Calculated properties

crystal & system & method & remark & stacking energy relative to AbbA BaC [meV per unit cell] & interlayer distance between facing atomic planes [Å] & electrostatic potential of the top vacuum region relative to the bottom one [mV] & rigid-layer shear mode frequency [1/cm] & rigid-layer breathing mode frequency [1/cm] & electron transfer from the bottom layer to the top layer [×10¹² cm⁻²] \\
\hline
SnSSe-on-GaSe heterobilayer in the AbbA CbA stacking, SnSSe planes Se-Sn-S bottom to top & atomic planes listed from the bottom, A/B/C for anions, layers strained to share one in-plane unit cell & r2SCAN+rVV10 & not checked against measurements & 0.52 & 3.243 & -334.7 & 14.3 & 25.9 & 0.95 \\